Calculated properties

## Mg₂Cd₂S₃Se (space group P3m1)
PET-OMat-S (machine-learned potential) results
remark: without LO-TO splitting
maximum zone-center phonon frequency (no LO-TO splitting): 352 1/cm

## CdHgSSe (space group R3m)
DFT (PBEsol) results
remark: without LO-TO splitting
maximum zone-center phonon frequency (no LO-TO splitting): 273 1/cm

## Ni4InGe3 (space group Im-3m)
PET-OMat-S (machine-learned potential) results
remark: without LO-TO splitting
maximum zone-center phonon frequency (no LO-TO splitting): 229 1/cm

## L11 CuNi
DFT (PBEsol) results
remark: without LO-TO splitting
maximum zone-center phonon frequency (no LO-TO splitting): 298 1/cm